Calculated properties

## KRb2F6 (Amm2, no. 38)
DFT-r2SCAN results
shortest F–F distance: 1.96 Å
distance between the nearest potassium and fluorine atoms: 2.72 Å
distance between the nearest rubidium and fluorine atoms: 2.82 Å

## Ba4Rh (P2/m)
r2SCAN+rVV10 results
distance between the nearest barium and rhodium atoms: 2.97 Å

## LaBa3O4 (Pmn21, no. 31)
DFT-r2SCAN results
distance between the nearest lanthanum and oxygen atoms: 2.31 Å
distance between the nearest barium and oxygen atoms: 2.63 Å

## SnRuFeZr (F-43m, no. 216)
DFT-r2SCAN results
distance between the nearest zirconium and iron atoms: 2.78 Å

## AuNiI4 (C2/m, no. 12)
r2SCAN+U+rVV10 results
distance between the nearest nickel and iodine atoms: 2.73 Å
distance between the nearest gold and iodine atoms: 2.77 Å

## La6N4Te (Cmcm, no. 63)
DFT-r2SCAN results
distance between the nearest lanthanum and nitrogen atoms: 2.46 Å
distance between the nearest lanthanum and tellurium atoms: 3.21 Å

## Sr3FeC3N3 (P-3, no. 147)
DFT-r2SCAN results
distance between the nearest carbon and nitrogen atoms: 1.24 Å
distance between the nearest iron and carbon atoms: 1.77 Å
distance between the nearest strontium and nitrogen atoms: 2.56 Å

## C6H4Br5Mo2S4 (R-3)
r2SCAN+rVV10 results
distance between the nearest carbon and hydrogen atoms: 1.08 Å
shortest C–C distance: 1.34 Å
distance between the nearest carbon and sulfur atoms: 1.72 Å
distance between the nearest molybdenum and bromine atoms: 2.60 Å
distance between the nearest hydrogen and bromine atoms: 3.00 Å

## BiHf2 (I4/mmm, no. 139)
DFT-r2SCAN results
distance between the nearest hafnium and bismuth atoms: 3.10 Å

## AuBa4AsI2 (P2/m, no. 10)
r2SCAN+rVV10 results
distance between the nearest barium and gold atoms: 3.23 Å
distance between the nearest barium and arsenic atoms: 3.24 Å
distance between the nearest barium and iodine atoms: 3.63 Å

## TaAmRa2O6 (R-3, no. 148)
DFT-r2SCAN results
distance between the nearest tantalum and oxygen atoms: 2.00 Å
distance between the nearest americium and oxygen atoms: 2.33 Å
distance between the nearest radium and oxygen atoms: 3.00 Å

## Ni3Mn2VP6O24 (P1, no. 1)
r2SCAN+U results
distance between the nearest phosphorus and oxygen atoms: 1.48 Å
distance between the nearest vanadium and oxygen atoms: 1.76 Å
distance between the nearest nickel and oxygen atoms: 1.89 Å
distance between the nearest manganese and oxygen atoms: 1.97 Å

## Sr4SnP (P4/mmm)
DFT-r2SCAN results
distance between the nearest strontium and phosphorus atoms: 3.24 Å
distance between the nearest strontium and tin atoms: 3.38 Å

## Al2Ca2Sr (C2/m, no. 12)
DFT-r2SCAN results
shortest Al–Al distance: 2.69 Å
distance between the nearest calcium and aluminum atoms: 3.16 Å
distance between the nearest strontium and aluminum atoms: 3.55 Å

## U2N2Te (I4/mmm, no. 139)
DFT-r2SCAN results
distance between the nearest uranium and nitrogen atoms: 2.27 Å
distance between the nearest uranium and tellurium atoms: 3.44 Å

## NpLiRb2Cl6 (C2/m, no. 12)
r2SCAN+rVV10 results
distance between the nearest lithium and chlorine atoms: 2.55 Å
distance between the nearest neptunium and chlorine atoms: 2.72 Å
distance between the nearest rubidium and chlorine atoms: 3.30 Å

## Mn2LiF7 (C2/c, no. 15)
r2SCAN+U results
distance between the nearest manganese and fluorine atoms: 1.83 Å
distance between the nearest lithium and fluorine atoms: 2.03 Å

## VSmO3 (P21/c, no. 14)
r2SCAN+U results
distance between the nearest vanadium and oxygen atoms: 1.98 Å
distance between the nearest samarium and oxygen atoms: 2.33 Å

## SnLa (Cmcm, no. 63)
DFT-r2SCAN results
shortest Sn–Sn distance: 2.99 Å
distance between the nearest lanthanum and tin atoms: 3.32 Å

## Ca2LaPd (Cmcm)
DFT-r2SCAN results
distance between the nearest lanthanum and palladium atoms: 2.85 Å
distance between the nearest calcium and palladium atoms: 3.08 Å

## Pu2N2Se (P-3m1, no. 164)
DFT-r2SCAN results
distance between the nearest plutonium and nitrogen atoms: 2.25 Å
distance between the nearest plutonium and selenium atoms: 3.03 Å

## BiNa2F6 (P42/mnm, no. 136)
DFT-r2SCAN results
distance between the nearest bismuth and fluorine atoms: 2.14 Å
distance between the nearest sodium and fluorine atoms: 2.26 Å

## Mg2Sr2Ba (Cmcm, no. 63)
DFT-r2SCAN results
distance between the nearest barium and magnesium atoms: 3.75 Å

## Ba4RhPt (P21/c)
DFT-r2SCAN results
distance between the nearest barium and rhodium atoms: 3.06 Å
distance between the nearest barium and platinum atoms: 3.13 Å